With LDA, we obtain for TiPtSSe₃ (space group C2/m) a cell volume per atom of 19.6 Å³ per atom. With PBEsol, we obtain for a neutral chromium-on-lead antisite (5-fold site) in phoenicochroite (CrPb₂O₅) (32-atom cell, from the pure elements) (remark: doubtful: it relaxed to a cell whose proportions differ from the given one's by over 8%) an energy of formation of -0.24 eV.